First-principles data

Nb4N3 (space group I4/mmm), dissolved Co, rich limits set by the pure elements or spontaneous vacancies, ignoring other compounds by PBEsol on r²SCAN geometries (remark: the same calculation in r2SCAN missed its lab check; this route is in doubt) -> equilibrium activation energy of diffusion by Nb vacancies, from its most stable site (Nb-rich) 5.54 eV, equilibrium activation energy of diffusion by Nb vacancies, from its most stable site (N-rich) 2.95 eV